First-principles data

## SiSnGe2O8 in Cmmm
GGA-PBE results
electron effective mass: 0.21 m₀

## ordered Ti$_{0.5}$Zr$_{0.5}$O$_2$ in R$\bar{3}$m, rhombohedral, under 10 GPa
LAK results
remark: doubtful
electron effective mass: 2.09 m₀

## ordered Cd$_{0.5}$Zn$_{0.5}$S in P6$_3$mc, hexagonal, biaxially strained by +2% in the (10$\bar{1}$0) plane
GGA-PBEsol results
electron effective mass: 0.13 m₀

## Ag$_2$GeS$_3$ in Cc, monoclinic
LDA results
remark: doubtful: the gap is so narrow that the bands may be inverted
electron effective mass: 0.08 m₀

## AlY$_2$InN$_4$ in P3m1, trigonal, +1% biaxial (0001) strain at constant perpendicular cell length
LDA results
electron effective mass: 0.17 m₀

## ordered AlTe$_{0.5}$Se$_{0.5}$ in P$\bar{6}$m2, hexagonal
rev-vdW-DF2 results
electron effective mass: 0.56 m₀

## TiSi$_3$O$_8$ in P3m1, trigonal, biaxially strained by +4.5% in the (10$\bar{1}$0) plane
GGA-PBEsol results
remark: doubtful
electron effective mass: 5.56 m₀

## Pb2LaNbO6 in Fm-3m
GGA-PBEsol results
electron effective mass: 0.28 m₀

## Al$_4$Ga$_4$P$_7$As in P3m1, trigonal, +1% [0001] uniaxial strain
GGA-PBEsol results
electron effective mass: 0.30 m₀

## AlScO$_3$ in Imma, orthorhombic
LDA results
electron effective mass: 1.61 m₀

## GaBa$_2$PO$_6$ in Pmm2, orthorhombic
r²SCAN results
electron effective mass: 0.33 m₀

## C in Fd-3m, -0.5% biaxial strain in the (001) plane
PBEsol+D3 results
electron effective mass: 0.39 m₀
experiment: unstrained C (diamond, Fd-3m): electron mass = 0.386 m_e (single crystal, conductivity, time-resolved cyclotron resonance)

## HfSnO$_4$ in P$\bar{4}$2$_1$m, tetragonal, -3% [110] uniaxial strain
GGA-PBEsol results
electron effective mass: 0.40 m₀

## Se$_5$S in P1, triclinic
LDA results
electron effective mass: 0.09 m₀

## SnHfGe$_2$O$_8$ in I$\bar{4}$, tetragonal, -0.8% [001] uniaxial strain
GGA-PBEsol results
electron effective mass: 0.28 m₀

## Pb$_6$SeTe$_5$ in P$\bar{3}$m1, trigonal, ε = +2% along [11$\bar{2}$0], all other strain components zero
LAK results
remark: doubtful
electron effective mass: 0.19 m₀

## gamma-P$_3$N$_5$ in Imm2, orthorhombic, biaxially strained by -2.4% in the (001) plane
GGA-PBEsol results
electron effective mass: 0.97 m₀

## CaCu$_2$SiTe$_4$ in I$\bar{4}$2m, tetragonal
RPBE+D3 results
electron effective mass: 0.58 m₀

## HfNiGe in F-43m
GGA-PBE results
electron effective mass: 0.63 m₀

## ordered K$_{1.5}$Li$_{1.5}$Bi in P$\bar{6}$m2, hexagonal
r²SCAN results
electron effective mass: 0.09 m₀

## Sc4N3F3 in C2, -2% uniaxial strain along [100]
GGA-PBEsol results
electron effective mass: 1.99 m₀

## HO in P4$_1$2$_1$2, tetragonal
rev-vdW-DF2 results
remark: doubtful
electron effective mass: 2.40 m₀

## ordered Sn$_{0.5}$Si$_{0.5}$O$_2$ in C2, monoclinic, biaxially strained by +3% in the (010) plane
LDA results
electron effective mass: 0.62 m₀

## AlInMgO$_4$ in Imma, orthorhombic, -2.25% biaxial (001) strain at constant perpendicular cell length
GGA-PBEsol results
electron effective mass: 0.31 m₀

## ZnNa$_2$Br$_4$ in Pnma, orthorhombic, biaxially strained by +0.8% in the (001) plane
GGA-PBEsol results
electron effective mass: 0.35 m₀

## Ge2SiC3 in P3m1
GGA-PBEsol results
electron effective mass: 0.34 m₀

## Ti$_2$ZrHfO$_8$ in C222, orthorhombic
GGA-PBE results
remark: doubtful
electron effective mass: 0.81 m₀

## Hf$_2$ZrPb$_3$O$_9$ in Amm2, orthorhombic
GGA-PBEsol results
electron effective mass: 0.33 m₀

## Cd2Zn6SeS5Te2 in Cmm2, -1% biaxial strain in the (001) plane
PBE+D3 results
electron effective mass: 0.12 m₀

## ordered Ge$_{0.25}$Si$_{0.75}$O$_2$ in C2, monoclinic
PW91 results
electron effective mass: 0.71 m₀

## SnO$_2$ in C222$_1$, orthorhombic
GGA-PBE results
electron effective mass: 0.48 m₀
experiment: SnO2 (P42/mnm): electron mass = 0.3 m_e (density-of-states)

## WMoS4 in P-6m2, +1.8% shear strain between [1-100] and [0001]
GFN1-xTB (tight binding) results
remark: doubtful: it relaxed to a cell whose proportions differ from the given one's by over 8%
electron effective mass: 0.85 m₀